Calculated properties

1. a shorted capacitor of polar (Pca21) Hf0.5Zr0.5O2 (001) between O-ended RuO2(100) electrodes, 8 cation planes thick, ordered alloy, rutile RuO2 strained to fit the film, abrupt single-domain model, polarization counted from cubic fluorite, with 1/2 H added for each outermost cation at its top interface, polarized toward the top interface, at the interface that the polarization points away from: r²SCAN+rVV10 (remark: not checked against measurements; an electrode reconstructed; the film reconstructed here) areal density of O(film)–Ru(electrode) contacts 7.6 per nm², shortest O(film)–Ru(electrode) distance 1.82 Å, interatomic distance averaged over O(film)···Ru(electrode) contacts 1.92 Å, areal density of Hf(film)–O(electrode) contacts 6.3 per nm², shortest Hf(film)–O(electrode) distance 2.12 Å, interatomic distance averaged over Hf(film)···O(electrode) contacts 2.35 Å
2. short-circuited Ru(0001)/HfO₂(111)/Ru(0001) capacitor with a polar Pca2_1 film, 6 cation planes thick, hcp Ru strained to fit the film, abrupt single-domain model, polarization counted from cubic fluorite, with 1/2 O removed and 1/2 N added for each outermost cation at its top interface, polarized away from the top interface, at the interface that the polarization points toward: r²SCAN+rVV10 (remark: not checked against measurements) areal density of O(film)–Ru(electrode) contacts 6.7 per nm², shortest O(film)–Ru(electrode) distance 2.05 Å, interatomic distance averaged over O(film)···Ru(electrode) contacts 2.10 Å, areal density of Hf(film)–Ru(electrode) contacts 31.2 per nm², shortest Hf(film)–Ru(electrode) distance 2.94 Å, interatomic distance averaged over Hf(film)···Ru(electrode) contacts 3.34 Å